Task: estimate the rev-vdW-DF2//r2SCAN+rVV10 result for dicarbonyl(cyclopentadienyl)cobalt adsorbed on a full inhibitor layer of butanethiol (bound by BuSH → C4H9S* + ½ H2; 6.1 per nm²), less one molecule per cell, on Cu(111) (clean surface) (simulation cell cross-section 1.48 nm²) (remark: not checked against measurements).
Answer: non-dissociative adsorption energy (negative if bound) -0.41 eV

Q: What does r2SCAN+rVV10 give for the reaction MoO2Cl2 → MoO2Cl* + Cl* at a full inhibitor layer of (dimethylamino)trimethylsilane (bound by SiMe3(NMe2) + H* → SiC3H9* + C2H7N; 3.1 per nm²) on HfO2(-111) (monoclinic, hydroxylated, terminal OH 2.3/nm², bridging OH 2.3/nm²) (simulation cell cross-section 1.31 nm²) (remark: not checked against measurements; in the adsorbed product the ligand only bridges to the surface)?
A: The ΔE_rxn (separated reactants → adsorbed products) is -0.81 eV.

Q: What does optB88-vdW//r2SCAN+rVV10 give for the reaction O-[C3H9Si]* + Hf(NMe2)4 → O-Hf(NMe2)3* + [C3H9Si]NMe2 (Hf(NMe2)4 = tetrakis(dimethylamido)hafnium) at a full inhibitor layer of (dimethylamino)trimethylsilane (bound by SiMe3(NMe2) + H* → SiC3H9* + C2H7N; 3.3 per nm²), less one molecule per cell, on Si0.5Ge0.5(100):OH,H with OH on Si and H on Ge in each dimer, alternating sides along the row (simulation cell cross-section 1.22 nm²) (remark: not checked against measurements; from a constrained structure, not a true saddle; one random arrangement of the alloy)?
A: The transition-state energy relative to the separated reactants is 1.33 eV and the reaction barrier from the adsorbed state is 2.39 eV.

Task: estimate the transition-state theory on rev-vdW-DF2//r2SCAN+rVV10 result for the reaction O-H* + InMe3 → O-InMe2* + CH4 (InMe3 = trimethylindium) at a full inhibitor layer of (dimethylamino)trimethylsilane (bound by SiMe3(NMe2) + H* → SiC3H9* + C2H7N; 2.7 per nm²), less one molecule per cell, on a-Al2O3 with an OH site density of 7.2 sites/nm² (at a gas pressure of 10 Pa, in a 1.11 nm² simulation cell) (remark: not checked against measurements; one patch of a glass that a learned potential made; the slab has a lower form; with estimated vibrations).
Answer: common logarithm of the net per-site reaction rate in s⁻¹ at 150 °C, competition from other reactions ignored 0.8, common logarithm of the net per-site reaction rate in s⁻¹ at 250 °C, competition from other reactions ignored 0.1 and common logarithm of the net per-site reaction rate in s⁻¹ at 350 °C, competition from other reactions ignored -0.3

Task: estimate the r2SCAN+rVV10 result for tricarbonyl(trimethylenemethane)ruthenium adsorbed on a full inhibitor layer of phenylphosphonic acid (bound by PhPO3H2 → PC6H6O3* + ½ H2; 1.9 per nm²) on Ru(0001) (clean surface) (simulation cell cross-section 1.57 nm²) (remark: not checked against measurements).
Answer: non-dissociative adsorption energy (negative if bound) -0.67 eV

Q: What does transition-state theory on r2SCAN+rVV10 give for the reaction MoCl5 → MoCl4* + Cl* at a full inhibitor layer of pyridine (bound by pyridine → C5H4N* + ½ H2; 4.2 per nm²) on Pt(111) (clean surface) (at a gas pressure of 10 Pa, in a 1.67 nm² simulation cell) (remark: not checked against measurements; a product has no bond to the surface, and might desorb; each molecule is taken to wait as the bound ion; the adsorbed precursor is ionized, so this holds only at about one per cell; the product can fall back, so it assumes a further step that takes 1 s; with estimated vibrations)?
A: The common logarithm of the net per-site reaction rate in s⁻¹ at 250 °C, competition from other reactions ignored is -8.3, the common logarithm of the net per-site reaction rate in s⁻¹ at 400 °C, competition from other reactions ignored is -6.6 and the common logarithm of the net per-site reaction rate in s⁻¹ at 550 °C, competition from other reactions ignored is -5.6.

Task: estimate the r2SCAN+rVV10 result for the reaction Ru(EtCp)2 → C14H17Ru* + H* (by C-H scission; Ru(EtCp)2 = bis(ethylcyclopentadienyl)ruthenium) at a full inhibitor layer of bis(dimethylamino)dimethylsilane (bound by SiMe2(NMe2)2 + H* → SiC4H12N* + C2H7N; 2.0 per nm²), less one molecule per cell, on model native oxide of Mo: a-MoO3, 4.1 OH nm⁻² (simulation cell cross-section 1.46 nm²) (remark: not checked against measurements; from a constrained structure, not a true saddle; one patch of a glass that a learned potential made).
Answer: transition-state energy relative to the separated reactants 0.13 eV and transition-state energy difference between the inhibited and uninhibited surfaces (inhibited − uninhibited, each at its best site) 0.07 eV

Task: estimate the transition-state theory on r2SCAN+rVV10 result for the reaction Ru(PhEt)* + H2 → Ru(H2)* + PhEt on amorphous WO3 with 4.1 OH per nm² (a model of tungsten's native oxide), carrying the product of Ru(PhEt)(Et-chd) → Ru(PhEt)* + Et-chd (at a gas pressure of 10 Pa, in a 1.46 nm² simulation cell) (remark: not checked against measurements; a lower path may exist; a spin crossing wasn't calculated; one patch of a glass that a learned potential made; the adsorbed product is no minimum; the precursor's own reaction is doubtful; the products lie above the transition state; the saddle covers only an earlier part of the step).
Answer: common logarithm of the net per-site reaction rate in s⁻¹ at 150 °C, competition from other reactions ignored -17.8, common logarithm of the net per-site reaction rate in s⁻¹ at 250 °C, competition from other reactions ignored -12.8, common logarithm of the net per-site reaction rate in s⁻¹ at 350 °C, competition from other reactions ignored -9.4 and common logarithm of the net per-site reaction rate in s⁻¹ at 450 °C, competition from other reactions ignored -7.1